Computed values

revPBE gives BaSrTi2O6 in Fm-3m, no. 225 a mean atomic volume of 12.8 Å^3/atom.
r2SCAN+rVV10 predicts that KAg11V4O16 in Pbca has a mean atomic volume of 13.9 Å^3/atom.
optB88-vdW gives rock-salt PbTe in Fm-3m a formation energy of -0.41 eV atom⁻¹. When it is measured, the formation enthalpy is -70.7 kJ/mol, or -0.366 eV/atom (298 K).
PBE+D3 gives SrBi2Nb2O9 in Cmc21 (remark: the highest polar mode's) a TO phonon frequency at Γ of 861 cm-1.